Calculated properties

We ran HSEsol on In15GaTe8Se16 (space group Cm) and found that its magnetic moment is 0.0 μB/atom. When Y3ThBi4 (space group Cmmm) is calculated with r²SCAN+rVV10, the bulk modulus is 65 GPa. When Ag2ZnSiO4 (space group Pc) is calculated with the study of doping limits (r²SCAN, against HSE06's band edges), the n-type doping limit below the conduction-band bottom is 0.137 eV and the p-type doping limit above the valence-band top is 0.86 eV. We ran an optimally tuned hybrid (PBE-based) on tetragonal Ba3Hf2O7 (space group No. 139) and found that its tuned share of exact exchange at short range is 24.8 % and its spread of the Wannier function that it's tuned on is 1.73 Å². When orthorhombic LaRhS3 (space group No. 62) is calculated with r²SCAN, the shear modulus is 46 GPa and the Young's modulus is 120 GPa. We ran r²SCANh on monoclinic Ag4In4(TeO4)(SeO4)7 (space group No. 8) and found that its formation energy is -0.9 eV/atom. We ran vdW-DF3-opt2 on Cs2SnAs2Se6 (space group P-3) and found that its density is 4.72 g/cm³ and its energy above competing phases is 0 meV/atom. When a vanadium-for-Lu substitution in rhombohedral Lu6WO12 (space group No. 148) is calculated with the study of a defect in HSE06 (with r²SCAN's lattice and size correction), the defect's donor level by HSE06, below the conduction-band bottom is 1.79 eV, the defect's acceptor level by HSE06, above the valence-band top is 3.59 eV and the defect's deepest level by HSE06, from the nearer band edge is 1.79 eV.